Simulation summary

When a Ga atom (bonded to 4 O; 3.30 Å from the defect) at an O vacancy (charge +2; the missing O was bonded to 1 In, 1 Ga and 1 Zn; nearest metals Zn at 2.3 Å, In at 3.3 Å, Ga at 3.3 Å and In at 3.6 Å) in low-density a-InGaZnO4 (ρ = 4.75 g/cm³) is calculated with LAK on r²SCAN geometries (remark: such values missed their lab check; a learned potential made the glass; the sign means little, as η is near 1), the ⁷¹Ga QCC (C_Q) is 33.4 MHz.